Computed values

DFT-r2SCAN gives CuCeAsH in P-3m1 a nearest-neighbour Cu–H distance of 1.64 Å, a nearest-neighbour Ce–H distance of 2.43 Å, a nearest-neighbour Cu–As distance of 2.43 Å and a nearest-neighbour Ce–As distance of 3.04 Å.